{"compound": "C₁₂H₁₂As₂S₂", "space_group": "P1̄", "system": "at 3 GPa", "method": "HSE06+D3", "density [g/cm3]": 2.191, "mean nearest-neighbour distance [Å]": 1.229, "average distance from the As site to its 2 nearest neighbors [Å]": 1.841}
{"compound": "AgHF₂", "space_group": "P6₃/mmc", "system": "+0.8% biaxial strain in the (0001) plane", "method": "HSE06 hybrid DFT", "calculated minimum direct energy gap [eV]": 3.726, "strain energy per atom [meV per atom]": 0.195, "direction-averaged in-plane stress σ_ip (positive for tension) [GPa]": 0.265}
{"compound": "IrNiCu₅ intermetallic", "space_group": "Cm", "method": "DFT (PBEsol)", "average distance from the Ir site to its 12 nearest neighbors [Å]": 2.581}
{"compound": "Ni₃Co₄Pt₃ intermetallic", "space_group": "P3m1", "method": "vdW-DF2", "E_f [eV/atom]": 0.04}